DFT results

(101)-oriented α-cristobalite SiO2 capped with 4.9 Cl atoms per nm² of surface, reaction aniline → NHPh* + H* (by N-H scission, opening one of the surface's Si-O bonds), A = 1.63 nm², P = 10 Pa by transition-state theory on optB88-vdW//r2SCAN+rVV10 (remark: r2SCAN+rVV10 missed its lab check on sticking probabilities; with estimated vibrations) -> log10 of the first-order rate constant for reaction of the adsorbed species, in s⁻¹, at 250 °C -5.5
bare copper(111), reaction [C2F3O2]* + HfCp(NMe2)3 → NMe2* + [C2F3O2]Hf(C5H5)(NMe2)2* (HfCp(NMe2)3 = (cyclopentadienyl)tris(dimethylamido)hafnium) at a full inhibitor layer of CF3COOH (bound by CF3COOH → C2O2F3* + ½ H2; 6.1 per nm²), less one molecule per cell,, A = 1.48 nm², P = 10 Pa by transition-state theory on rev-vdW-DF2//r2SCAN+rVV10 (remark: not checked against measurements; from a constrained structure, not a true saddle; the adsorbed precursor is ionized, so this holds only at about one per cell; with estimated vibrations) -> log10 of the first-order rate constant for reaction of the adsorbed species, in s⁻¹, at 250 °C -7.1
amorphous HfO2 with 6.7 OH per nm², reaction O-H* + Hf(MeCp)2Me(OMe) → O-Hf(MeCp)2Me* + MeOH (Hf(MeCp)2Me(OMe) = methoxo(methyl)bis(methylcyclopentadienyl)hafnium) at a full inhibitor layer of aniline (bound by aniline + OH* → C6H6N* + H2O; 4.2 per nm²), 1.19 nm² cell, gas at 10 Pa by transition-state theory on HSE06-D3(BJ)//r2SCAN+rVV10 (remark: not checked against measurements; a surface atom is drawn up, over an unknown barrier; from a constrained structure, not a true saddle; one patch of a glass that a learned potential made; with estimated vibrations) -> log10 of the first-order rate constant for reaction of the adsorbed species, in s⁻¹, at 250 °C -26.2
amorphous Al2O3 with 7.2 OH per nm², reaction WF6 → WF5* + F*, 1.11 nm² cell, gas at 10 Pa by transition-state theory on optB88-vdW//r2SCAN+rVV10 (remark: r2SCAN+rVV10 missed its lab check on sticking probabilities; a higher saddle may lie on the way; includes a surface proton's move; one patch of a glass that a learned potential made; other bonds change too; the saddle may be that of another motion; the slab has a lower form) -> log10 of the first-order rate constant for reaction of the adsorbed species, in s⁻¹, at 250 °C 10.0
amorphous Si3N4 with 4.3×10¹⁴ cm⁻² NH2 and 4.3×10¹⁴ cm⁻² NH, reaction [C5HF6O2]* + Ru(EtCp)2 → EtCp* + [C5HF6O2]Ru(EtCp) (Ru(EtCp)2 = bis(ethylcyclopentadienyl)ruthenium) at a full inhibitor layer of hexafluoroacetylacetone (enol) (bound by Hhfac + NH2* → C5HO2F6* + NH3; 1.7 per nm²), less one molecule per cell,, A = 1.16 nm², P = 10 Pa by transition-state theory on rev-vdW-DF2//r2SCAN+rVV10 (remark: not checked against measurements; from a constrained structure, not a true saddle; its edge-sharing tetrahedra may be unusually reactive; one patch of a glass that a learned potential made; the slab has a lower form; with estimated vibrations) -> log10 of the first-order rate constant for reaction of the adsorbed species, in s⁻¹, at 250 °C -40.7
bare tungsten(110), reaction C2H5O* + H2O → EtOH + OH* at a full inhibitor layer of ethanol (bound by EtOH → C2H5O* + ½ H2; 6.7 per nm²), A = 1.48 nm², P = 10 Pa by transition-state theory on optB88-vdW//r2SCAN+rVV10 (remark: r2SCAN+rVV10 missed its lab check on layers' densities and losses; includes a rearrangement of the surface) -> log10 of the first-order rate constant for reaction of the adsorbed species, in s⁻¹, at 250 °C 13.0
bare ruthenium(0001), reaction HfCp2Me2 → Hf(C5H5)Me2* + C5H5* (HfCp2Me2 = bis(cyclopentadienyl)dimethylhafnium), A = 1.01 nm², P = 10 Pa by transition-state theory on optB88-vdW//r2SCAN+rVV10 (remark: r2SCAN+rVV10 missed its lab check on sticking probabilities; a higher saddle may lie on the way) -> log10 of the first-order rate constant for reaction of the adsorbed species, in s⁻¹, at 250 °C 12.7, log10 of the back-reaction rate constant in s⁻¹ at 250 °C -3.0, base-10 logarithm of the reactive sticking coefficient, 250 °C 0.0
clean TiN(100), reaction [C5H7O2]* + HfCl4 → Cl* + [C5H7O2]HfCl3* at a full inhibitor layer of acetylacetone (enol) (bound by Hacac → C5H7O2* + ½ H2; 3.4 per nm²), A = 1.78 nm², P = 10 Pa by transition-state theory on optB88-vdW//r2SCAN+rVV10 (remark: not checked against measurements; an unconfirmed saddle; with estimated vibrations) -> log10 of the first-order rate constant for reaction of the adsorbed species, in s⁻¹, at 250 °C 0.7
bare molybdenum(110), reaction Mo(NtBu)2(NMe2)2 → Mo(NtBu)(NMe2)2* + NtBu* (Mo(NtBu)2(NMe2)2 = bis(tert-butylimido)bis(dimethylamido)molybdenum) at a full inhibitor layer of ethanol (bound by EtOH → C2H5O* + ½ H2; 5.9 per nm²), less one molecule per cell,, A = 1.54 nm², P = 10 Pa by transition-state theory on rev-vdW-DF2//r2SCAN+rVV10 (remark: not checked against measurements; a higher saddle may lie on the way; a lower path may exist; from a constrained structure, not a true saddle; the reference layer relaxed to a lower form; with estimated vibrations) -> log10 of the first-order rate constant for reaction of the adsorbed species, in s⁻¹, at 250 °C -31.9